{"formula": "2D heterostructure SnS2/GeS", "xc": "r2SCAN+rVV10", "interlayer binding energy [meV/Å^2]": 15.4, "van der Waals gap [Å]": 3.29, "interface dipole [eV]": 0.0714}
{"formula": "2D heterostructure WTeS/MoxW1−xTe2 (x = 0.25)", "xc": "r2SCAN+rVV10", "interlayer binding energy [meV/Å^2]": 17.8, "van der Waals gap [Å]": 3.60, "interface dipole [eV]": 0.135}
{"formula": "2D heterostructure WSeS/MoS2", "xc": "r2SCAN+rVV10", "interlayer binding energy [meV/Å^2]": 17.7, "van der Waals gap [Å]": 3.39, "interface dipole [eV]": -0.0195}